Computed values

Q: What does r2SCAN meta-GGA give for the neutral point defect Va$_{\mathrm{Al}}$ (next to 4 As) in GaAl$_{3}$PAs$_{3}$ [Pm, No. 6] (32-atom cell, from the pure elements) (remark: doubtful: it includes the strain energy of another functional's geometry)?
A: The E$_{form}$ is 4.6 eV.

Q: What does DFT-LDA give for Sb substituting for Ge in GeSi7 [P3m1] (1 in 4)?
A: The calculated highest occupied to lowest unoccupied eigenvalue gap is 0.000 eV and the calculated widest band gap in the vicinity of the Fermi level is 0.226 eV.